DFT results

GGA-PBEsol run on Zn₃RuZr₂ in R3̄m, neutral antisite zirconium on the zinc sublattice, simulation box of 24 atoms finished: DOS within ~0.4 eV of EF = 0.834 states/eV per atom
HISS run on PtRb₂As₂ in Cmcm, (100) surface, 6.6 Å thick film finished: calculated Eg = 1.31 eV
GGA-PBEsol run on BiCu₂O₃ in P2₁/c finished: incompressibility = 107 GPa
GGA-PBEsol run on Ru₃Cr in Pmmn, (001) surface, 9.2 Å thick film finished: workfunction = 4.76 eV
HSE12 run on Mg5ZnIn2 in C2/m, neutral Zn-on-Mg antisite (next to 8 Mg and 4 Zn), 32-atom cell finished: DOS within ~0.4 eV of EF = 0.318 states/eV per atom
HSE12s run on barium orthosilicate in P2₁/m, (010) surface, 8.5 Å thick film finished: ionisation energy = 6.47 eV
GGA-PBEsol run on GaY₃O in Cmcm, cadmium substituting for gallium, 1 in every 6 substituted finished: DOS within ~0.4 eV of EF = 0.729 states/eV per atom
r²SCAN run on RhSc₃ in Pnma finished: length of lattice vector a = 6.639 angstrom, unit-cell edge length b = 8.478 angstrom, lattice parameter c = 6.065 angstrom
r²SCAN run on FeIr3Zn2 in Cmmm finished: DOS within ~0.4 eV of EF = 0.511 states/eV per atom, spin polarization near the Fermi level = 22.53 %, G_VRH = 105.3 GPa, isotropic Young's modulus in the Voigt–Reuss–Hill (VRH) scheme = 275.8 GPa, highest spin magnetic moment among all atomic sites = 3.388 Bohr magnetons, Poisson's ratio (Hill) = 0.310
r²SCAN run on WNb₂Si₃C₆ in P3m1, arsenic substituting for carbon (site 1 of 6), 1 in every 24 substituted finished: substitution energy E_sub = 2.13 eV
HSE run on Zn₂SrRb₂SeS₃ in Cm finished: calculated Eg = 3.19 eV
r²SCAN run on InAgSeTe in R3m finished: calculated Eg = 0.00 eV